Computed values

trigonal Nb1 Se2 Te2 W1 (P3m1, trigonal) by rev-vdW-DF2 -> volume 24 Å³ per atom
AlInN2 (P4/mmm), at 3 GPa by SevenNet-l3i5 (machine-learned potential) -> volume 11 Å³ per atom